Calculated properties

hydrogen interstitial defect in a-In-W-O, In/W = 5/1, q = -1, H bound to 3 In at 1.93/2.10/2.17 Å, closest H···O contact 2.41 Å / r2SCAN (remark: a learned potential made the glass; this method's wavenumbers just missed their lab check) / maximum harmonic vibrational wavenumber of H 1311 cm-1 / net Bader charge of H -0.49 e